KCa3OsO6 (R-3c, rhombohedral) by r2SCAN -> computed energy band gap 1.35 eV
Na2MnFeO4 (P2/c, monoclinic) by r2SCAN -> theoretical density 4.37 g/cm³, decomposition energy ΔEd (compound minus competing phases) 42 meV atom⁻¹, E_coh 4.57 eV per atom
CoMnO4 (I41md, tetragonal) by r2SCAN -> computed energy band gap 0.00 eV
Sc2NiAs2 (P63mc, hexagonal) by r2SCAN -> enthalpy of formation -1.28 eV per atom
Co2OI2 (I4/mmm, tetragonal) by r²SCAN+U+rVV10 -> enthalpy of formation -0.54 eV per atom
NaBaBi (P-62m, hexagonal) by HSE06 -> computed min. direct gap 0.90 eV
FrTlY2Te4 (P2/m, monoclinic) by HSE06 -> computed energy band gap 1.69 eV
K2CrReO6 (R3, rhombohedral) by r²SCAN+U -> magnetic moment 0.00 μB per atom
defect chalcopyrite HgAl2Se4 by HSEsol -> computed min. direct gap 2.43 eV, theoretical density 5.38 g/cm³, decomposition energy ΔEd (compound minus competing phases) -17 meV atom⁻¹; vs experimental value: HgAl2Se4 (spinel, Fd-3m): density = 6.06 g/cm³ (metastable high-pressure phase, X-ray density)
GdCoB2 (Pnma, orthorhombic) by r2SCAN -> enthalpy of formation -0.43 eV per atom
NbI2Cl (P-1, triclinic) by r²SCAN+D4 -> theoretical density 5.17 g/cm³
Rb2HgMnCl6 (Fm-3m) by r²SCAN+U -> magnetic moment 0.00 μB per atom
La3P2S (I4/mmm, tetragonal) by r2SCAN -> average volume per atom 27.1 Å³/atom
RbMoN2 (R-3m), no spin by PBE -> average volume per atom 13.9 Å³/atom
LaYCu2Te4 (C2/m, monoclinic) by HSEsol -> computed energy band gap 0.14 eV
KMnO2 (Cmc21) by r²SCAN+U+rVV10 -> magnetic moment 0.00 μB per atom